polar o-phase (Pca21) ZrO2 (001) film with 6 layers of metal ions and vacuum on both sides, polar axis along c, 1×2 cell of 53 Å² with 2 Sm on Zr sites in the middle layers, 1 O vacancy, and 2 each of OH⁻ added on the positive face and H⁺ on the negative face / LDA on r2SCAN+rVV10 geometries (remark: not checked against measurements; the doped film is only metastable; includes a rearrangement of a face; sensitive to the arrangement of H; its sign can depend on which middle layer the dopants took) / change on doping in the vacuum-level step (polarization's positive face minus polarization's negative face) -1.35 eV
polar o-phase (Pca21) ZrO2 (111) film with 6 layers of metal ions and vacuum on both sides, c-polarized, +P face with 1 extra OH⁻ and −P face with 1 extra H⁺, doped 2 Gd for Zr with 1 O vacancy per 46 Å² cell, dopants central / PBEsol on r2SCAN+rVV10 geometries (remark: not checked against measurements; the doped film is only metastable; sensitive to the arrangement of H; its sign can depend on which middle layer the dopants took) / change on doping in the vacuum-level step (polarization's positive face minus polarization's negative face) 0.52 eV
m-Hf0.5Zr0.5O2 (001) slab in vacuum (P21/c, 6 cation layers), Hf and Zr in alternate planes, 2×1 cell, bare, doped with 1 Si for Hf per 53 Å² cell, dopants in the middle layers / r2SCAN+rVV10 (remark: not checked against measurements; its sign can depend on which middle layer the dopants took) / change on doping in the vacuum-level step (face with the higher vacuum level before doping minus face with the lower vacuum level before doping) -0.04 eV
a free-standing (-111) film of 6 cation layers cut from monoclinic (P21/c) HfO2, with 2 H2O taken up on each face, doped with 1 La for Hf and 1 interstitial H per 44 Å² cell, dopants in the second cation layer / LDA on r2SCAN+rVV10 geometries (remark: not checked against measurements; sensitive to the arrangement of H) / change on doping in the vacuum-level step (face near the dopants minus far face) -0.25 eV
substrate-free ZrO2 film 6 cation layers thick, cut parallel to the (101) plane of the tetragonal P42/nmc crystal, indexed on a 3.6 × 3.6 × 5.2 Å cell, with 2 H2O taken up on each face, doped with 1 Al for Zr and 1 interstitial H per 45 Å² cell, dopants in the second cation layer / PBEsol on r2SCAN+rVV10 geometries (remark: not checked against measurements; sensitive to the arrangement of H) / change on doping in the vacuum-level step (face near the dopants minus far face) -0.10 eV
substrate-free Hf0.5Zr0.5O2 film 6 cation layers thick, cut parallel to the (101) plane of the tetragonal P42/nmc crystal, indexed on a 3.6 × 3.6 × 5.2 Å cell, Hf and Zr in alternate planes, with 2 H2O taken up on each face, doped with 2 Y for Hf and 1 O vacancy per 45 Å² cell, dopants in the second cation layer at the face with the higher vacuum level before doping / r2SCAN+rVV10 (remark: not checked against measurements; sensitive to the arrangement of H) / change on doping in the vacuum-level step (face with the higher vacuum level before doping minus face with the lower vacuum level before doping) 0.43 eV
7-cation-layer free-standing (0001) slab of hexagonal wurtzite ZnO (P63mc), 2×2 cell, with 2 × (OH⁻ added on the positive face and H⁺ added on the negative face), doped with 2 N for O and 1 O vacancy per 36 Å² cell, dopants in the outermost cation layer at the polarization's positive face / r2SCAN on r2SCAN+rVV10 geometries (remark: not checked against measurements; sensitive to the arrangement of H) / change on doping in the vacuum-level step (polarization's positive face minus polarization's negative face) 0.61 eV
m-Hf0.5Zr0.5O2 (-111) slab in vacuum (P21/c, 6 cation layers), Hf and Zr in alternate planes, with 2 H2O taken up on each face, doped with 1 Sr for Hf and 1 O vacancy per 44 Å² cell, dopants in the second cation layer at the face with the higher vacuum level before doping / LDA on r2SCAN+rVV10 geometries (remark: not checked against measurements; sensitive to the arrangement of H) / change on doping in the vacuum-level step (face with the higher vacuum level before doping minus face with the lower vacuum level before doping) -0.58 eV
polar o-phase (Pca21) Hf0.5Zr0.5O2 (001) film with 6 layers of metal ions and vacuum on both sides, polar axis c, Hf and Zr in alternate planes, 1×2 cell, with 2 × (OH⁻ added on the positive face and H⁺ added on the negative face), doped with 1 Ce for Hf per 53 Å² cell, dopants in the outermost cation layer at the polarization's negative face / PBEsol on r2SCAN+rVV10 geometries (remark: not checked against measurements; sensitive to the arrangement of H) / change on doping in the vacuum-level step (polarization's positive face minus polarization's negative face) -0.52 eV
a free-standing (001) film of 6 cation layers cut from polar orthorhombic (Pca21) ZrO2, polar axis c, 1×2 cell, with 2 × (OH⁻ added on the positive face and H⁺ added on the negative face), doped with 1 Ba for Zr and 1 O vacancy per 53 Å² cell, dopants in the middle layers / LDA on r2SCAN+rVV10 geometries (remark: not checked against measurements; sensitive to the arrangement of H; its sign can depend on which middle layer the dopants took) / change on doping in the vacuum-level step (polarization's positive face minus polarization's negative face) -0.27 eV
polar o-phase (Pca21) Hf0.5Zr0.5O2 (111) film with 6 layers of metal ions and vacuum on both sides, polar axis c, Hf and Zr in alternate planes, with 1 × (OH⁻ added on the positive face and H⁺ added on the negative face), doped with 2 La for Hf and 1 O vacancy per 45 Å² cell, dopants in the middle layers / PBEsol on r2SCAN+rVV10 geometries (remark: not checked against measurements; the doped film is only metastable; sensitive to the arrangement of H; its sign can depend on which middle layer the dopants took) / change on doping in the vacuum-level step (polarization's positive face minus polarization's negative face) 0.02 eV